Q: What does HSE give for an O vacancy near the interface of SiO2 on the polar faces of Al0.25Ga0.75N (5.9 Å into the amorphous SiO2 from interface 1, the metal face, (0001), of Al0.25Ga0.75N against SiO2, total charge 0, reaction: among the atoms of Si-Si + a free H atom, a step that forms Si-H) (remark: one path at one site in one model; not checked against measurements)?
A: The energy of the final state relative to the neutral site alone and a free H atom is -3.10 eV.